- Sr6BiAl(BO3)6 in R-3: r²SCAN Bi quadrupolar coupling magnitude 78.5 MHz, highest pure quadrupole resonance frequency of bismuth 13.1 MHz, Vzz at the Al nucleus 0.14 ×10²¹ V/m², ηQ(Al) 0.00, Al quadrupolar coupling magnitude 0.497 MHz, highest pure quadrupole resonance frequency of aluminum 0.149 MHz
- CdIn2I2Cl2 in C2/m: r²SCAN+rVV10 Cl quadrupolar coupling magnitude 11.4 MHz, highest pure quadrupole resonance frequency of chlorine 5.71 MHz